Calculated properties

At the HSE06 level, ZnOHF (Pnma) shows a calculated band gap of 4.82 eV. In the lab, ZnOHF (Pna21) shows an optical gap of 3.6 eV (298 K, direct transition assumed in Tauc analysis, UV-Vis Tauc plot).
At the r2SCAN level, the rubidium palladium chromium oxide RbPdCr2O8 (P-3) shows a nearest neighbours (Cr–O) of 1.60 Å, a nearest neighbours (Pd–O) of 2.04 Å and a nearest neighbours (Rb–O) of 3.03 Å.